Computed values

At the r²SCAN level, H2O2ScY (space group No. 115) shows a harmonic mean of the directional hole effective masses of 1.820 m_0.